Calculated properties

crystal  symmetry  case  functional  remark  result
sapphire (Al₂O₃)  -  gallium–gallium complex (Ga_Al–Ga_Al), charge +1, spin 1/2, about C1 symmetry, nucleus: Ga with 5 O at 1.84 to 2.04 Å, part of the defect, 2.39 Å from the atom with the most spin  HSE06  the isotropic part lacks core polarization  Fermi contact term for ⁶⁹Ga -57.4 MHz; ⁶⁹Ga anisotropic hyperfine parameter b (A∥ = a + 2b) 1.67 MHz
perovskite superlattice with BaTiO₃ and BaZrO₃ layered parallel to the (111) plane  -  3 and 1 cation planes in turn, stress-free, space group Cm, pseudocubic axes a ≤ b ≤ c, single domain at 0 K and fixed strain  LDA  the same calculation in r2SCAN+rVV10 missed its lab check; functionals give different space groups; the cell is polar, so this may be a frozen ferroelectric's response  lowest principal static dielectric constant 123; middle eigenvalue of ε_static 190; static dielectric constant κ along the highest-permittivity principal axis 510
monoclinic O₂Zr  #14  niobium–chlorine complex (Nb_Zr–Cl_O), lowest-energy configuration for each charge state  HSE06  not checked against measurements  donor level (+/0) above Ev 3.97 eV; pressure coefficient of ε(+1/0) − EV 8 meV/GPa; pressure coefficient of EC − ε(+1/0) -11 meV/GPa
CoSi  #198  Cl trapped at a vacancy of Si  r2SCAN+rVV10 on rescaled r2SCAN geometries  not checked against measurements; the small cell strains the interstitial, raising its energy  common logarithm of the vacancy content per matrix atom that puts half of the Cl in Cl–vacancy complexes at 100 °C -96.1; common logarithm of the vacancy content per matrix atom that puts half of the Cl in Cl–vacancy complexes at 400 °C -53.4; common logarithm of the vacancy content per matrix atom that puts half of the Cl in Cl–vacancy complexes at 800 °C -33.7